First-principles data

r²SCAN+rVV10 run on a-Al0.36Nb0.36Ti0.28O2 (remark: a learned potential made the glass) finished: material density = 3.964 g/cm^3, modulus of elasticity = 106 GPa, average cation coordination number = 5.21, mean bond length ⟨d⟩ = 1.903 angstrom, formation energy per atom (E_form) = -3.07 eV atom⁻¹
r²SCAN+rVV10 run on a-Se0.38Si0.33Ge0.29 (remark: a learned potential made the glass) finished: material density = 3.972 g/cm^3, modulus of elasticity = 48.0 GPa, mean coordination number = 3.24, mean bond length ⟨d⟩ = 2.392 angstrom, formation energy per atom (E_form) = -0.0939 eV atom⁻¹
r²SCAN run on Fe0.56Nb0.16Si0.16P0.12 metallic glass (remark: a learned potential made the glass) finished: material density = 7.017 g/cm^3, mean coordination number = 11.9, mean bond length ⟨d⟩ = 2.622 angstrom, formation energy per atom (E_form) = -0.197 eV atom⁻¹
r²SCAN+rVV10 run on a-La0.45Ti0.31W0.24O2.02 (remark: a learned potential made the glass) finished: material density = 5.966 g/cm^3, modulus of elasticity = 82.6 GPa, average cation coordination number = 6.43, mean bond length ⟨d⟩ = 2.232 angstrom, formation energy per atom (E_form) = -3.26 eV atom⁻¹
r²SCAN+rVV10 run on a-Hf0.68Al0.32O1.84 (remark: a learned potential made the glass) finished: material density = 7.919 g/cm^3, modulus of elasticity = 159 GPa, average cation coordination number = 5.91, mean bond length ⟨d⟩ = 2.033 angstrom, formation energy per atom (E_form) = -3.59 eV atom⁻¹
r²SCAN+rVV10 run on a-Se0.89As0.11 (remark: a learned potential made the glass) finished: material density = 4.228 g/cm^3, modulus of elasticity = 12.7 GPa, mean coordination number = 2.11, mean bond length ⟨d⟩ = 2.377 angstrom, formation energy per atom (E_form) = 0.0595 eV atom⁻¹
r²SCAN+rVV10 run on a-Zr0.54Hf0.38Lu0.08O1.96 (remark: a learned potential made the glass) finished: material density = 7.360 g/cm^3, modulus of elasticity = 148 GPa, average cation coordination number = 6.50, mean bond length ⟨d⟩ = 2.134 angstrom, formation energy per atom (E_form) = -3.70 eV atom⁻¹
r²SCAN+rVV10 run on a-Hf0.58La0.21Si0.21O1.9 (remark: a learned potential made the glass) finished: material density = 7.417 g/cm^3, modulus of elasticity = 123 GPa, average cation coordination number = 6.13, mean bond length ⟨d⟩ = 2.158 angstrom, formation energy per atom (E_form) = -3.60 eV atom⁻¹
r²SCAN+rVV10 run on amorphous aluminum silicon oxynitride (Si/(Al+Si) = 0.38, N/(N+O) = 0.43) (remark: a learned potential made the glass) finished: material density = 2.960 g/cm^3, modulus of elasticity = 169 GPa, average cation coordination number = 4.17, mean bond length ⟨d⟩ = 1.791 angstrom, formation energy per atom (E_form) = -2.23 eV atom⁻¹
r²SCAN+rVV10 run on a-Te0.31Ge0.29Si0.24Sb0.16 (remark: a learned potential made the glass) finished: material density = 4.987 g/cm^3, modulus of elasticity = 40.0 GPa, mean coordination number = 3.26, mean bond length ⟨d⟩ = 2.584 angstrom, formation energy per atom (E_form) = 0.112 eV atom⁻¹
r²SCAN+rVV10 run on amorphous aluminum silicon oxynitride (Si/(Al+Si) = 0.07, N/(N+O) = 0.28) (remark: a learned potential made the glass) finished: material density = 3.078 g/cm^3, modulus of elasticity = 176 GPa, average cation coordination number = 4.32, mean bond length ⟨d⟩ = 1.823 angstrom, formation energy per atom (E_form) = -2.63 eV atom⁻¹
r²SCAN+rVV10 run on a-Hf0.72Mg0.23Y0.05O1.75 (remark: a learned potential made the glass) finished: material density = 8.176 g/cm^3, modulus of elasticity = 146 GPa, average cation coordination number = 5.99, mean bond length ⟨d⟩ = 2.098 angstrom, formation energy per atom (E_form) = -3.60 eV atom⁻¹
r²SCAN run on a-W0.56N0.39Pd0.05 (remark: a learned potential made the glass) finished: material density = 14.55 g/cm^3, formation energy per atom (E_form) = 0.00135 eV atom⁻¹
r²SCAN+rVV10 run on a-Hf0.76Si0.24Ox (remark: a learned potential made the glass) finished: material density = 7.666 g/cm^3, modulus of elasticity = 126 GPa, average cation coordination number = 5.79, mean bond length ⟨d⟩ = 2.024 angstrom, formation energy per atom (E_form) = -3.52 eV atom⁻¹
r²SCAN+rVV10 run on amorphous Si55Li33Y12 oxide (remark: a learned potential made the glass) finished: material density = 2.762 g/cm^3, modulus of elasticity = 70.4 GPa, average cation coordination number = 4.15, mean bond length ⟨d⟩ = 1.845 angstrom, formation energy per atom (E_form) = -2.98 eV atom⁻¹
r²SCAN+rVV10 run on amorphous silicon zirconium oxynitride (Zr/(Si+Zr) = 0.14, N/(N+O) = 0.07) (remark: a learned potential made the glass) finished: material density = 2.684 g/cm^3, modulus of elasticity = 76.6 GPa, average cation coordination number = 4.17, mean bond length ⟨d⟩ = 1.700 angstrom, formation energy per atom (E_form) = -2.87 eV atom⁻¹
r²SCAN+rVV10 run on amorphous Si59B23Ti18 oxide (remark: a learned potential made the glass) finished: material density = 2.273 g/cm^3, modulus of elasticity = 49.9 GPa, average cation coordination number = 3.86, mean bond length ⟨d⟩ = 1.617 angstrom, formation energy per atom (E_form) = -2.93 eV atom⁻¹
r²SCAN+rVV10 run on a-Hf0.64Zr0.31Ta0.05O2.02 (remark: a learned potential made the glass) finished: material density = 8.245 g/cm^3, modulus of elasticity = 149 GPa, average cation coordination number = 6.45, mean bond length ⟨d⟩ = 2.111 angstrom, formation energy per atom (E_form) = -3.66 eV atom⁻¹
r²SCAN run on Ti0.54Ca0.38Mo0.08 metallic glass (remark: a learned potential made the glass) finished: material density = 3.048 g/cm^3, mean coordination number = 12.0, mean bond length ⟨d⟩ = 3.277 angstrom, formation energy per atom (E_form) = 0.258 eV atom⁻¹
r²SCAN+rVV10 run on a-Se0.66Ge0.15As0.12In0.07 (remark: a learned potential made the glass) finished: material density = 4.405 g/cm^3, modulus of elasticity = 16.6 GPa, mean coordination number = 2.66, mean bond length ⟨d⟩ = 2.445 angstrom, formation energy per atom (E_form) = -0.199 eV atom⁻¹
r²SCAN+rVV10 run on amorphous Zn78Mg22 oxide (remark: a learned potential made the glass) finished: material density = 4.890 g/cm^3, modulus of elasticity = 86.0 GPa, average cation coordination number = 4.06, mean bond length ⟨d⟩ = 1.976 angstrom, formation energy per atom (E_form) = -1.79 eV atom⁻¹
r²SCAN+rVV10 run on a-Si0.6La0.4O1.8 (remark: a learned potential made the glass) finished: material density = 4.252 g/cm^3, modulus of elasticity = 69.8 GPa, average cation coordination number = 5.35, mean bond length ⟨d⟩ = 2.123 angstrom, formation energy per atom (E_form) = -3.32 eV atom⁻¹
r²SCAN+rVV10 run on a-Hf0.58Ge0.3Si0.12O2 (remark: a learned potential made the glass) finished: material density = 6.755 g/cm^3, modulus of elasticity = 105 GPa, average cation coordination number = 5.38, mean bond length ⟨d⟩ = 1.984 angstrom, formation energy per atom (E_form) = -3.01 eV atom⁻¹
r²SCAN+rVV10 run on a-Si0.72Na0.12Mg0.08P0.08O1.78 (remark: a learned potential made the glass) finished: material density = 2.325 g/cm^3, modulus of elasticity = 55.3 GPa, average cation coordination number = 4.16, mean bond length ⟨d⟩ = 1.775 angstrom, formation energy per atom (E_form) = -2.86 eV atom⁻¹
r²SCAN+rVV10 run on a-Ta0.78Ti0.17Hf0.05O2.39 (remark: a learned potential made the glass) finished: material density = 7.071 g/cm^3, modulus of elasticity = 101 GPa, average cation coordination number = 5.70, mean bond length ⟨d⟩ = 1.965 angstrom, formation energy per atom (E_form) = -3.10 eV atom⁻¹
r²SCAN+rVV10 run on amorphous Ge38Sb15Se26Te21 (remark: a learned potential made the glass) finished: material density = 5.288 g/cm^3, modulus of elasticity = 28.4 GPa, mean coordination number = 2.96, mean bond length ⟨d⟩ = 2.624 angstrom, formation energy per atom (E_form) = -0.0289 eV atom⁻¹
r²SCAN+rVV10 run on a-Ta0.52Ba0.19Ti0.17W0.12O2.19 (remark: a learned potential made the glass) finished: material density = 6.501 g/cm^3, modulus of elasticity = 70.6 GPa, average cation coordination number = 6.02, mean bond length ⟨d⟩ = 2.159 angstrom, formation energy per atom (E_form) = -3.04 eV atom⁻¹
r²SCAN run on Zr0.63Ti0.37 metallic glass (remark: a learned potential made the glass) finished: material density = 5.925 g/cm^3, mean coordination number = 12.2, mean bond length ⟨d⟩ = 3.094 angstrom, formation energy per atom (E_form) = 0.137 eV atom⁻¹
r²SCAN+rVV10 run on amorphous Hf87Si13 oxynitride with 7% N (remark: a learned potential made the glass) finished: material density = 8.725 g/cm^3, modulus of elasticity = 149 GPa, average cation coordination number = 6.06, mean bond length ⟨d⟩ = 2.069 angstrom, formation energy per atom (E_form) = -3.47 eV atom⁻¹
r²SCAN+rVV10 run on amorphous Ge17Te54Se20S9 (remark: a learned potential made the glass) finished: material density = 4.921 g/cm^3, modulus of elasticity = 17.1 GPa, mean coordination number = 2.40, mean bond length ⟨d⟩ = 2.565 angstrom, formation energy per atom (E_form) = -0.0268 eV atom⁻¹
r²SCAN+rVV10 run on a-Se0.3As0.27Ge0.25Te0.18 (remark: a learned potential made the glass) finished: material density = 4.806 g/cm^3, modulus of elasticity = 21.6 GPa, mean coordination number = 2.75, mean bond length ⟨d⟩ = 2.492 angstrom, formation energy per atom (E_form) = -0.0342 eV atom⁻¹
r²SCAN+rVV10 run on a-Hf0.39Al0.3Mg0.18Ti0.13O1.67 (remark: a learned potential made the glass) finished: material density = 6.347 g/cm^3, modulus of elasticity = 146 GPa, average cation coordination number = 5.63, mean bond length ⟨d⟩ = 2.005 angstrom, formation energy per atom (E_form) = -3.41 eV atom⁻¹